First-principles data

Formula; Space group; Case; Method; Volume [Å3/atom]
BaAg2SiS2Te2; C2; (001) plane strained biaxially by +2.4%; SevenNet-l3i5 (machine-learned potential); 29.1
ordered Zn0.5Mg0.5S; P4/mmm; -; DFT-HSE06; 17.0